First-principles data

When the reaction O-H* + Ru(EtCp)2 → O-Ru(EtCp)* + EtCpH (Ru(EtCp)2 = bis(ethylcyclopentadienyl)ruthenium) at a full inhibitor layer of butylphosphonic acid (bound by BuPO3H2 + OH* → PC4H10O3* + H2O; 4.5 per nm²), less one molecule per cell, on hydroxylated monoclinic ZrO2 (-111) surface with a bridging OH density of 4.5 nm⁻² (1.33 nm² cell) is calculated with r2SCAN+rVV10 (remark: not checked against measurements; from a constrained structure, not a true saddle; the reference layer relaxed to a lower form), the transition-state energy (relative to the separated reactants) is 4.42 eV, the activation barrier (from the adsorbed state) is 5.39 eV and the shift of the transition-state energy by the inhibitor (inhibited less uninhibited surface, each at its best site) is 3.64 eV.